Computed values

Compound  Symmetry  Method  Remark  Formation energy [eV/atom]
ordered PbS0.375Se0.375Te0.25  Pm, no. 6  SevenNet-0 (machine-learned potential)  doubtful: it includes the strain energy of another functional's geometry  -0.50